Computed values

LuPd2Si2 [I4/mmm], (101) top surface, current along [010], single crystal with fully diffuse surfaces by r²SCAN + a Boltzmann size-effect model (remark: not checked against measurements; its bulk resistivity comes from a calculation that missed its lab check) → square-wire resistivity at 295 K (5 nm wide) 57.6 μΩ cm, square-wire resistivity at 295 K (10 nm wide) 39.5 μΩ cm, square-wire resistivity at 295 K (20 nm wide) 30.5 μΩ cm
gaseous Fe(dmbd)(CO)2, name: dicarbonyl(2,3-dimethylbutadiene)iron by PBE0-D3(BJ)//ωB97X-D3(BJ) (remark: a ground state's spin is unsure) → electronic energy of the singlet relative to the triplet 0.14 eV
Si(100)-(2×1), with one NH2 and one H on each dimer, and every NH2 on the same side of the row, reaction Si-H* + SiMe3(NMe2) → Si-NMe2* + SiHMe3 (SiMe3(NMe2) = (dimethylamino)trimethylsilane), 1.18 nm² cell by HSE06-D3(BJ)//r²SCAN+rVV10 (remark: r2SCAN+rVV10 missed its lab check on barriers; a higher saddle may lie on the way; an unconfirmed saddle) → activation barrier (from the adsorbed state) 1.45 eV, transition-state energy (relative to the separated reactants) 0.84 eV
amorphous In-Ga-Zn-O (In:Ga:Zn = 1:3:6), Zn atom (neighbours O at 1.89, 1.95 and 2.00 Å; H at 1.67 Å; nearest metal Zn at 3.01 Å; 1.67 Å from the defect) at an O vacancy holding one H (charge 0; as H on metal; the missing O was bonded to 1 In, 2 Ga and 1 Zn; nearest metals Ga at 1.7 Å, Ga at 1.9 Å, Zn at 1.9 Å, In at 2.6 Å and Ga at 3.2 Å) by LAK on r²SCAN geometries (remark: not checked against measurements; a learned potential made the glass; the isotropic part lacks core polarization; this form is never the stable one in HSE06) → isotropic ⁶⁷Zn hyperfine coupling 34.0 MHz, principal ⁶⁷Zn hyperfine value (smallest in size) 28.6 MHz, principal ⁶⁷Zn hyperfine value (middle in size) 32.3 MHz, principal ⁶⁷Zn hyperfine value (largest in size) 41.1 MHz
the aqueous conversion of [NiF(OH)(H2O)4] (octahedral, triplet) to [NiF(OH)(H2O)3] (square pyramidal, triplet), balanced by liquid water by PBE0-D3(BJ)/SMD//B3LYP-D4 with no outer waters (remark: not checked against measurements) → standard Gibbs energy change at 25 °C 6.4 kJ/mol
Cu2O(100) with 5.6 bridging OH per nm² (a model of copper's native oxide), reaction AcOH → OAc* + H* (by O-H scission; AcOH = acetic acid), 1.43 nm² cell, gas at 10 Pa by transition-state theory on rev-vdW-DF2//r²SCAN+rVV10 (remark: this method missed its lab check on sticking probabilities; the product can fall back, so it assumes a further step that takes 1 s; with estimated vibrations) → log10 of the net rate per site in s⁻¹, ignoring competing reactions (150 °C) -8.6, log10 of the net rate per site in s⁻¹, ignoring competing reactions (250 °C) -9.6, log10 of the net rate per site in s⁻¹, ignoring competing reactions (350 °C) -10.2, log10 of the net rate per site in s⁻¹, ignoring competing reactions (450 °C) -10.7
the gas-phase dissociation ScCl2 → ScCl + Cl by r²SCAN-D4//ωB97X-D3(BJ) (remark: not checked against measurements; a ground state's spin is unsure) → bond dissociation energy at 0 K 5.08 eV
gas-phase dissociation n-C4F9 → C2F5 + C2F4, parent molecule: nonafluorobutyl radical by r²SCAN-D4//ωB97X-D3(BJ) (remark: not checked against measurements) → bond dissociation energy at 0 K 1.58 eV
amorphous HfO2 with 6.7 OH per nm², inhibitor layer of acetylacetone (enol) (bound by Hacac + OH* → C5H7O2* + H2O), 1.19 nm² cell by ωB97M-V//r²SCAN+rVV10 (remark: r2SCAN+rVV10 missed its lab check on layers' densities and losses; one patch of a glass that a learned potential made) → reaction energy per added molecule (from 0 to 0.8 per nm²) -0.79 eV, reaction energy per added molecule (from 0.8 to 1.7 per nm²) -0.77 eV, reaction energy per added molecule (from 1.7 to 2.5 per nm²) -0.81 eV, reaction energy per added molecule (from 2.5 to 3.3 per nm²) -0.55 eV, reaction energy per added molecule (from 3.3 to 4.2 per nm²) 0.38 eV
β-Si3N4 [P63/m], C on Si's site, charge -3, spin 1/2, about C1 symmetry by HSE06 (remark: this charge is never the stable one) → net spin on all the C atoms 0.69 electrons, net spin on all the N atoms 0.22 electrons, net spin on all the Si atoms 0.09 electrons
tetragonal (P42/nmc) phase of HfO2 doped with Al on 12.5% of cation sites, with 3.12% of the O sites vacant for charge compensation, epitaxially strained to the (111) plane of the polar phase at 0% biaxial strain, in its own lowest-energy orientation, single Hf28Al4O62 SQS by r²SCAN+rVV10 (remark: not checked against measurements; the tetragonal cell is distorted, and is tetragonal only on average) → mean optical permittivity 4.47
3R-MoS2 [R3m], germanium incorporated on the sulfur sublattice, at the 3a Wyckoff position with 3 Mo nearest neighbours, average distance 2.40 Å by HSE06 (remark: not converged with the cell's size) → transition level above valence band (0/-1) 0.13 eV, transition level below conduction band (0/-1) 1.21 eV